tetragonal Cu₃Ir₃Cr₂ [P4̄m2], at 15 GPa / GGA-PBEsol / net magnetic moment: 0.5 μB per atom
tetragonal PtCoFe₆ [P4/mmm], +1.6% biaxial strain in the (100) plane / GGA-PBEsol / net magnetic moment: 2.3 μB per atom
hexagonal ReMoSe₄ [P6̄m2] / LDA / net magnetic moment: 0.0 μB per atom
MnCo [Pm-3m], +1.5% biaxial strain in the (111) plane / SCAN / net magnetic moment: 2.1 μB per atom
tetragonal Ti₂MnPbO₆ [P4/mmm] / GGA-PBEsol / net magnetic moment: 0.5 μB per atom
Cu2MnSnSe4 [Fmm2] / GGA-PBEsol / net magnetic moment: 0.6 μB per atom
triclinic CoY₄O₇ [P1̄] / r²SCAN / net magnetic moment: 0.0 μB per atom
tetragonal RuZrSr₂O₆ [I4/m], +3% biaxial strain in the (001) plane / GGA-PBEsol / net magnetic moment: 0.2 μB per atom
tetragonal MnRb₂F₄ [I4/mmm], +1.5% biaxial strain in the (001) plane, other dimensions held / GGA-PBEsol / net magnetic moment: 0.0 μB per atom
RuCoNi3Al5 [Amm2], +3% uniaxial strain along [010] / GGA-PBE / net magnetic moment: 0.1 μB per atom
stannite-type CoCu₂SiS₄, at 5 GPa / HSE / net magnetic moment: 0.0 μB per atom
Cs2Cu3VF12 [C2/m] / r²SCAN / net magnetic moment: 0.0 μB per atom
tetragonal ScFeNd₂O₆ [P4/mmm], on the lattice of La2FeScO6 / PBEsol+U / net magnetic moment: 0.8 μB per atom
trigonal NiI₃O₉ [P3] / PBE+U / net magnetic moment: 0.1 μB per atom
cubic SnAlPtMn [F4̄3m] / GGA-PBE / net magnetic moment: 0.9 μB per atom
orthorhombic GaCrS₂Cl₂ [Pmm2], on the lattice of CrGaS2Br2 / LDA / net magnetic moment: 0.5 μB per atom
tetragonal CrNb₂Hf₂N₅ [I4/mmm], -1.2% biaxial strain in the (001) plane / LDA / net magnetic moment: 0.2 μB per atom
trigonal CrTi₂CN₂ [P3̄m1] / MS2 / net magnetic moment: 0.4 μB per atom
NiAs-type CrTe [P63/mmc] / LAK / net magnetic moment: 2.0 μB per atom [measured: saturation moment per atom = 1.23 μB (NiAs type)]
monoclinic CoV₁₁B₈ [P2/m] / GGA-PBE / net magnetic moment: 0.1 μB per atom
hexagonal Fe₃Nb₂Ge [P6₃/mmc] / GGA-PBE / net magnetic moment: 0.0 μB per atom
RbNiRhF6 [Imma] / r²SCAN / net magnetic moment: 0.0 μB per atom
CoNiAl [I4mm] / GGA-PBE / net magnetic moment: 0.3 μB per atom
tetragonal FeCdK₂F₆ [P4/mmm] / r²SCAN / net magnetic moment: 0.0 μB per atom